When the reaction Te-O + H2O → Te-OH + H-O of one molecule with one Te-O bond in TeO$_{2}$ with an amorphous structure (initial state with the molecule next to one representative site: d(Te–O) = 1.86 Å, ∠Te–O–Te = 156°, attacked Te neighbors 4 O, leaving O neighbors 2 Te) is calculated with r²SCAN+rVV10 (remark: a learned potential made the glass), the Te–O distance for the scissile bond (attacked to departing atom) is 1.87 Å, the r(Te_attacked–O_molecule) is 3.66 Å, the d(O_molecule–H_transferred) is 0.99 Å and the leaving O–transferred H separation is 1.68 Å.